{"formula": "gas-phase protolysis WH2Cp2 + HCOOH → WH(HCOO)Cp2 + H2", "xc": "r2SCAN-D4//ωB97X-D3(BJ)", "remark": "the same calculation in ωB97M-V missed its lab check on transition metals' reaction enthalpies", "reaction enthalpy at 298 K [kJ/mol]": -31.0}
{"formula": "the gas-phase protolysis ScCl3 + H2O2 → Sc(OOH)Cl2 + HCl", "xc": "PW6B95-D3(BJ)//ωB97X-D3(BJ)", "remark": "the same calculation in ωB97M-V missed its lab check on transition metals' reaction enthalpies", "reaction enthalpy at 298 K [kJ/mol]": -14.6}
{"formula": "gas-phase reaction between MoO2Br2 and SiH3 yielding MoO2Br and SiH3Br by abstraction", "xc": "PW6B95-D3(BJ)//ωB97X-D3(BJ)", "remark": "the same calculation in ωB97M-V missed its lab check on transition metals' reaction enthalpies", "reaction enthalpy at 298 K [kJ/mol]": -36.3}
{"formula": "the gas-phase reaction cyclo[CHCHCHCHCHCHCHCH] → cyclo[CCHCHCCHCHCHCH] + H2", "xc": "optB88-vdW//PBE0-D3(BJ)", "remark": "not checked against measurements", "reaction enthalpy at 298 K [kJ/mol]": 247.7}